DFT results

Formula; Space group; System; Method; Result
WTh₃N₆; Cmc2₁, #36; -; r2SCAN; lattice thermal conductivity in its best direction at 300 K by the Boltzmann equation in r2SCAN 6.57 W/(m K)
WSn₃O₆; C2/c, #15; -; DD-r2SCANH with spin-orbit coupling; excess of the least direct gap over the band gap by DD-r2SCANH 0.00 eV
Sc₃Ge₄; Cmcm, #63; -; r2SCAN; "density 5.32 g/cm³; energy above competing phases 26 meV/atom; cohesive energy 4.68 eV/atom; states at Fermi level 0.30 per eV per atom"
Sc₃YO₆; Ia3̄, #206; -; HSE06; calculated band gap 5.42 eV
zinc-blende BePo; F4̄3m, #216; start: r²SCAN; GW (G₀W₀@r2SCAN); calculated band gap 2.63 eV
Cu₄O₉P₂; Pnma, #62; -; Boltzmann equation in r2SCAN+U; "share of the lattice thermal conductivity that is tunnelling between modes at 300 K by the Boltzmann equation in r2SCAN+U 23.65 %; mean width of the phonons, as a share of their frequency, at 300 K by the Boltzmann equation in r2SCAN+U 4.20 %"
L21 InCu₂Tb; -; -; PBEsol; formation energy -0.35 eV per atom
PtHfSi; Pnma, #62; (2 1 0)-oriented surface; r2SCAN; surface energy 1.86 J/m²
TlY5Te4; I4/m; -; r2SCAN; "plasma energy in r2SCAN 3.44 eV; resistivity at 300 K of a square wire 8 nm wide in r2SCAN 51.3 μΩ cm; phonon-limited resistivity at 77 K by Ziman's formula in r2SCAN 7.30 μΩ cm; Drude lifetime of the electrons at 300 K in r2SCAN 10.8 fs; rise of the phonon-limited resistivity with temperature at 300 K in r2SCAN 0.349 % per K; ratio of the highest to the lowest resistivity by direction in r2SCAN 1.17"
Mg3ZnTe4; P-43m; gap: G0W0, wavelength: 365, period: 100, width: 30, height: 150; r2SCAN+rVV10 with the gap of G₀W₀@r2SCAN, with independent particles; "film's refractive index n at 365 nm 2.68; film's extinction coefficient k at 365 nm 0.02"
Mg2HgZnS4; I-42m; -; r2SCAN+rVV10; magnetic moment 0.00 μB per atom
Hf2Te; C2/m; -; r2SCAN+rVV10, from the optical spectrum; plasma energy of the free electrons 2.19 eV
In₄SbTe₃; I4/mmm, #139; -; r2SCAN+rVV10, harmonic; "lowest optical phonon at Γ (negative if imaginary) by r2SCAN 37 cm⁻¹; highest phonon at Γ without the LO shift by r2SCAN 134 cm⁻¹; lowest phonon among the waves that double the cell (negative if imaginary) by r2SCAN 32 cm⁻¹; most imaginary phonon (negative, or 0 if there is none) by r2SCAN 0 cm⁻¹; top of the phonon spectrum by r2SCAN 134 cm⁻¹; mean phonon frequency by r2SCAN 87 cm⁻¹"
ZnIr₂Hf; Fm3̄m, #225; (1 0 0)-oriented surface; r2SCAN; surface energy 2.65 J/m²
Mn₄Zr₃Ge₄; Immm, #71; -; r2SCAN, from the optical spectrum; plasma energy of the free electrons 1.77 eV
Sr₆CdHfB₆O₁₈; R3̄, #148; (101̄1)-oriented surface; r2SCAN; surface energy 1.04 J/m²